First-principles data

compound, space group, system, method, remark, surface energy γ [J/m2]
Sr₂P (11-20) surface, R-3m, 4.5 Å thin film, DFT-HSE06, doubtful: it includes the strain energy of another functional's geometry, 0.5
Ti₂Nb₂CN₃ (010) surface, C2/m, 7.6 Å thin film, DFT-PBEsol, -, 3.0
BaMo₃Te₃ (0001) surface, P6₃/m, 11.4 Å thin film, DFT-PBEsol, -, 0.9
CaMg5La2, I4/mmm, "(100) surface, 5.0 Å film", DFT-PBEsol, "doubtful: the cells may differ in a second way, such as a distortion that only some of them made, so their differences needn't come from the stated change", 0.7
Co₂TlSe₂ (101) surface, I4/mmm, 10.9 Å thin film, DFT-HSE06, doubtful: it includes the strain energy of another functional's geometry, 0.7
Zr2CoGe2, C2/m, "(010) surface, 3.9 Å film", DFT-PBEsol, -, 2.2
Ti3CuAl2, P2/m, "(001) surface, 13.7 Å film", vdW-DF3-opt2, doubtful: it includes the strain energy of another functional's geometry, 2.0
Sc2FePt, P4/mmm, "(110) surface, 4.5 Å film", DFT-r2SCAN, -, 1.7
Zr₂Ti₄MoN₇ (001) surface, C2/m, 13.5 Å thin film, PET-MAD-S 1.6 (machine-learned potential), -, 1.8
KInO2, P63/mmc, "(11-20) surface, 6.6 Å film", HISS, doubtful: it includes the strain energy of another functional's geometry, 0.9
Y2Rh2Zn, C2/c, "(100) surface, 9.5 Å film", vdW-DF3-opt2, doubtful: it includes the strain energy of another functional's geometry, 1.5
FePt2Ni, I-4m2, "(100) surface, 9.3 Å film", EAM (force field), -, 2.6
MoPd8, I4/mmm, "(110) surface, 11.6 Å film", SevenNet-0 (machine-learned potential), -, 1.2
ordered InP₀.₅As₀.₅ (010) surface, Pmc2₁, 7.3 Å thin film, DFT-r2SCAN, -, 0.5
Ta2NbWC4, P4mm, "(110) surface, 4.4 Å film", DFT-HSE06, doubtful: it includes the strain energy of another functional's geometry, 1.7
CaIrCoSi₂ (100) surface, I-4m2, 4.0 Å thin film, PBEsol+SOC, -, 1.9
Hf₄CuZn (110) surface, P4/mmm, 6.7 Å thin film, TM, doubtful: it includes the strain energy of another functional's geometry, 2.3
RbK₂OsO₄ (100) surface, I-4m2, 12.7 Å thin film, DFT-r2SCAN, doubtful: the reference from which the result counts may be unsound, 0.5
Ti8In, I4/mmm, "(001) surface, 7.8 Å film", DFT-PBEsol, -, 1.9
Pb3SnSe3Te, P4mm, "(110) surface, 6.3 Å film", DFT-PBEsol, -, 0.2
NiTi (100) surface, Pnma, 10.2 Å thin film, MEAM (force field), -, 2.7
CdZn₂S₃ (100) surface, Imm2, 7.7 Å thin film, DFT-r2SCAN, -, 0.5
Tl2ReCl6, Fm-3m, "(111) surface, 22.5 Å film", BLYP, not the ground state; doubtful: it includes the strain energy of another functional's geometry, 0.1
CoNi₂Al₂ (0001) surface, R-3m, 9.7 Å thin film, DFT-r2SCAN, -, 1.9
FrGaSSe (100) surface, P-1, 16.6 Å thin film, DFT-HSE06, -, 0.3
Ba4SnP, P4/mmm, "(101) surface, 4.6 Å film", DFT-PBEsol, -, 0.4
BaAs3, P21/c, "(010) surface, 7.8 Å film", DFT-PBEsol, -, 0.4
PtNiGe₂ (010) surface, P2₁/m, 7.2 Å thin film, PET-OMat-S (machine-learned potential), -, 1.1
Ti4C, R-3m, "(10-11) surface, 5.1 Å film", r2SCAN+D3(BJ)-ATM, doubtful: it includes the strain energy of another functional's geometry, 2.3
MgHf₂Zr (110) surface, P4mm, 8.8 Å thin film, r2SCAN+SOC, doubtful: it includes the strain energy of another functional's geometry, 1.7
PdFeTe₂ (10-10) surface, P-3m1, 10.3 Å thin film, PET-OMat-S (machine-learned potential), -, 0.4
BaMg₂AuSi (100) surface, I4mm, 9.1 Å thin film, DFT-PBEsol, -, 0.9